When Mg on Zn's site next to a vacancy of Zn in wurtzite ZnO (P63mc) (charge -1, spin 1/2, about Cs symmetry, nucleus: Zn with 4 O at 1.96 to 1.99 Å, 3.56 Å from the atom with the most spin, mean of 2 alike) is calculated with DD-PBE0 on HSE06 geometries, the quadrupole coupling constant of ⁶⁷Zn is 3.53 MHz and the spin density integrated over the atom's Voronoi cell is -0.001 electrons. We ran PBEsol on HSE06 geometries on a vacancy of In next to interstitial H in InGaZnO4 (P2/m) (Ga and Zn ordered in rows, charge -1, spin 1/2, on the In site with 6 O at a mean 2.19 Å, about Cs symmetry, nucleus: Zn with 5 O at 1.97 to 2.20 Å, 2.02 Å from the atom with the most spin) and found that its quadrupole coupling constant of ⁶⁷Zn is -12.9 MHz and its spin density integrated over the atom's Voronoi cell is 0.046 electrons.